{"formula": "Al2NiTa", "sg": "I-4m2", "case": "(100) surface plane, 3.8 Å thin film", "xc": "DFT (LDA)", "work function Φ [eV]": 4.21}
{"formula": "NbTiO4", "sg": "Pnc2", "case": "(010) surface plane, 4.7 Å thin film", "xc": "DFT-PBE", "work function Φ [eV]": 4.31}
{"formula": "Zr3CN2", "sg": "I4/mmm", "case": "(001) surface plane, 6.9 Å thin film", "xc": "DFT-r2SCAN", "work function Φ [eV]": 2.17}
{"formula": "C1b MnNiSb", "case": "(110) surface plane, 4.2 Å thin film", "xc": "DFT-PBEsol", "work function Φ [eV]": 4.23}
{"formula": "Pb2Rh", "sg": "I4/mcm", "case": "(101) surface plane, 4.5 Å thin film", "xc": "DFT-r2SCAN", "work function Φ [eV]": 4.11}
{"formula": "ordered Hf0.5Ti0.5Si", "sg": "P2_1/m", "case": "(010) surface plane, 7.4 Å thin film", "xc": "DFT-PBE", "work function Φ [eV]": 3.51}
{"formula": "nickel sulphide", "case": "(001)-oriented film, ~14 Å thick", "xc": "DFT (LDA)", "work function Φ [eV]": 5.40}
{"formula": "magnesium silicon nitride", "sg": "R-3m", "case": "(10-10) surface plane, 4.1 Å thin film", "xc": "HSEsol", "remark": "doubtful: the step to a band edge, which was taken from another method's bands, may not hold here", "work function Φ [eV]": 3.50}
{"formula": "Ta3Ge2Si4", "case": "(001)-oriented film, ~13 Å slab cut parallel to the {0001} planes of the hexagonal parent structure", "xc": "DFT (LDA)", "work function Φ [eV]": 4.64}
{"formula": "CrB-type NiZr", "case": "(001) surface plane, 8.1 Å thin film", "xc": "SCAN", "work function Φ [eV]": 3.99}
{"formula": "Ti2GeSi3", "sg": "C2", "case": "(100) surface, 4.2 Å film", "xc": "DFT-PBEsol", "work function Φ [eV]": 4.29}
{"formula": "PtCo2Fe3", "sg": "P4/mmm", "case": "(110) surface plane, 3.9 Å thin film", "xc": "DFT-PBE", "work function Φ [eV]": 4.80}
{"formula": "Mg2CaLi", "sg": "P4/mmm", "case": "(110) surface plane, 10.2 Å thin film", "xc": "DFT-PBE", "work function Φ [eV]": 3.13}
{"formula": "WTi", "sg": "Cmmm", "case": "(100) surface plane, 9.4 Å thin film", "xc": "DFT-PBE", "work function Φ [eV]": 3.56}
{"formula": "titanium", "case": "(0001)-oriented film, ~12 Å thick", "xc": "DFT-PBEsol", "work function Φ [eV]": 3.38}
{"formula": "hcp Al", "sg": "P63/mmc", "case": "(10-10) surface, 9.9 Å film", "xc": "DFT-PBE", "work function Φ [eV]": 4.08, "experimental value": "Al (Fm-3m): work function = 4.25 eV"}
{"formula": "Ge2Si", "sg": "I4/mmm", "case": "2D sheet, 2 ML", "xc": "DFT (LDA)", "work function Φ [eV]": 4.76}
{"formula": "Lu2Pd2In", "sg": "P4/mbm", "case": "(100) surface, 7.6 Å film", "xc": "DFT-r2SCAN", "work function Φ [eV]": 3.37}
{"formula": "iron diantimonide", "sg": "Pnnm", "case": "(001) surface plane, 6.2 Å thin film", "xc": "DFT-PBE", "remark": "doubtful", "work function Φ [eV]": 3.99}
{"formula": "NiLuP", "sg": "F-43m", "case": "(110) surface plane, 6.1 Å thin film", "xc": "DFT-PBE", "work function Φ [eV]": 3.52}
{"formula": "Mo5Nb", "sg": "Cmmm", "case": "(010) surface plane, 4.5 Å thin film", "xc": "DFT-PBEsol", "work function Φ [eV]": 4.54}
{"formula": "NiPdGe2", "sg": "Pmn2_1", "case": "(100) surface plane, 3.5 Å thin film", "xc": "DFT-PBE", "work function Φ [eV]": 4.80}
{"formula": "CdGePAs", "sg": "R3m", "case": "(11-20) surface plane, 6.1 Å thin film", "xc": "DFT-PBE", "work function Φ [eV]": 5.01}
{"formula": "FeB-type HfSi", "sg": "Pnma", "case": "(001) surface, 12.9 Å film", "xc": "DFT (LDA)", "work function Φ [eV]": 4.28}